Computed values

Formula & System & Theory & Remark & Result \\
\hline
oxygen vacancy with incorporated hydrogen near the interface between amorphous HfO$_2$ and the amorphous Al$_2$O$_3$ beneath it & distance from interface 1 into the amorphous Al$_2$O$_3$: 0.9 Å & HSE06 & one site in one model; the passivant doesn't stay bonded at the defect; its depth differs with its charge & total spin magnetization in charge state +2 1 Bohr magnetons; nearest-neighbour distance of the H atom (H–O), q = +2 0.962 Å; IAO partial charge on H (charge state +2) 0.37 e; maximum Hirshfeld spin moment on a single atom (Hf), charge state +2 0.44 Bohr magnetons \\
V_Si near the interface of HfO$_2$-capped SiO$_2$ on Si(110) & 0.6 Å into the Si from interface 4, the lower (110) face of Si against SiO2, at a site bonded to 1 O + 3 Si & HSE06 & one site in one model & total spin magnetization in charge state +2 0.00 Bohr magnetons; smallest O-Si spacing across the vacancy for defect charge +2 1.67 Å \\